Crystal & Space group & Case & Method & Remark & E_surf [J/m²] \\
\hline
(010)-oriented AuInPd4 surface & C2/m, #12 & 7.8-Å-thick slab & DFT-PBEsol & - & 1.68 \\
Hf3ZrBi2As2 & P3m1 & (11-20) surface, 7.8 Å film & DFT-HSE06 & doubtful: it includes the strain energy of another functional's geometry & 1.38 \\
(010)-oriented CoIn2 surface & Fddd, #70 & 7.0-Å-thick slab & PET-OMat-S (machine-learned potential) & - & 0.79 \\
BaSnS3 & Pnma & (010) surface, 5.9 Å film & DFT-HSE06 & - & 0.36 \\